| Compound | Symmetry | System | Functional | Remark | Highest phonon wavenumber at q = 0 (without LO–TO splitting) [1/cm] |
|---|---|---|---|---|---|
| trigonal SbSe | P-3m1 | keeping the SbS lattice | rVV10 | without LO-TO splitting | 202 |